| formula | space group | functional | result |
|---|---|---|---|
| Au2SrO4 | I4_1/a, tetragonal | r²SCAN | electron density-of-states effective mass 4.2 m0; N_c at 300 K 2.2e+20 cm⁻³; spacing of the two lowest CBs 0.53 eV; hole effective mass 5.5 m0; hole density-of-states effective mass 16 m0; effective density of states at the valence band edge at 300 K 1.6e+21 cm⁻³ |
| Rb2GeVF6 | Fm-3m, cubic | r2SCAN+U | electron density-of-states effective mass 2.2 m0; N_c at 300 K 8.3e+19 cm⁻³; CB1–CB2 separation within the CBM spin channel 0.26 eV; energy separation to the opposite-spin conduction band minimum 0.25 eV; hole effective mass 28 m0; hole density-of-states effective mass 27 m0 |